Nb₂W₂MoS₁₀ (Cm), nanosheet, 1 layer / rVV10 / near-Fermi-level density of states (DOS, window half-width ≈ 0.2 eV): 0.388 states/eV per atom
GaAlNAs (P3m1), antimony replacing arsenic, 1 in 9 / LDA / near-Fermi-level density of states (DOS, window half-width ≈ 0.4 eV): 0.177 states/eV per atom
Ta2NbSi9C12 (P31m) / GGA-PBE / formation energy per atom: -0.05 eV atom⁻¹
MnCoP(010) slab (Pnma), 5.1 Å film / LDA (remark: doubtful: it includes the strain energy of another functional's geometry) / surface energy γ: 2.93 J/m2
MgGe₂O₅ (Cmcm) / r²SCAN / formation energy per atom: -2.06 eV atom⁻¹
KLaTi2O6 (P4/mmm), Hf substituting for La, 1 in 4 / GGA-PBEsol (remark: doubtful: the cell's symmetry or starting geometry may have kept it from a lower structure) / energy of substitution: 2.86 eV
HfSn3O8 (C2/m), N substituting for O (site 3 of 3), 12.5% N / LAK / total spin magnetic moment of the cell: 1 Bohr magnetons / maximum local spin moment: 0.653 Bohr magnetons
gamma-TaNO / GGA-PBE (remark: doubtful: it includes the strain energy of another functional's geometry) / formation energy per atom: -1.87 eV atom⁻¹